Computed values

## LiFe3NiP12 (R-3, rhombohedral)
DFT (r2SCAN) results
density: 4.33 g/cm³
energy above competing phases: 16 meV/atom
cohesive energy: 3.99 eV/atom
states at Fermi level: 0.33 per eV per atom

## NaLiZn2Bi2 (P-3m1, trigonal), temperature: 300, doping: 20
a relaxation time of 10 fs in r²SCAN with spin-orbit coupling results
peak power factor with electrons at 300 K for 10 fs: 19.6 μW/(cm K²)
peak power factor with holes at 300 K for 10 fs: 29.8 μW/(cm K²)

## Ca3TlAs3 (Pnma)
DFT (r2SCAN) results
energy of formation: -1.05 eV per atom

## Y5Pt4 (P4_12_12, tetragonal)
DFT (r2SCAN) results
energy of formation: -1.22 eV per atom